DFT results

Compound  System  Functional  Remark  Computed centroid of the majority-spin Tl s-derived in-gap level, measured from the valence band maximum [eV]  Computed lower band edge of the majority-spin Tl s defect band within the gap, above EV [eV]  Computed top of the majority-spin Tl s level in the gap above the valence band edge [eV]  Occupancy of the majority-spin Tl s-like gap state [%]  Percentage of the majority-spin Tl s in-gap level residing on the Tl atom [%]
Tl-doped ZnO (P63mc, 1.39% of Zn sites substituted, 5.9×10²⁰ cm⁻³)  periodic neutral impurities, r2SCAN lattice of the undoped host, spin-orbit coupling neglected  TASK on r²SCAN geometries  not checked against measurements; its carriers are neither clearly free nor bound  1.58  1.36  1.64  99  34